| formula | space group | system | theory | effective elastic constant of the slowest sound wave at shear strain γ = 17.5% [GPa] |
|---|---|---|---|---|
| Mo | Im-3m | under a constant hydrostatic pressure of 4 GPa, in shear on (112) along [-1-11], other stresses relaxed, stress and strain counted from the hydrostatic state | r2SCAN meta-GGA | 10.8 |